First-principles data

Mo3Al (Pm-3n), dissolved Co, rich limits set by the pure elements or spontaneous vacancies, ignoring other compounds by optB86b-vdW on r²SCAN geometries (remark: the same calculation in r2SCAN missed its lab check; this route is in doubt) → activation energy for Mo-vacancy-mediated diffusion at equilibrium under Mo-rich conditions, referenced to the most stable site 6.11 eV, Q (V_Mo mechanism, equilibrium, Al-rich, from the most stable site) 5.32 eV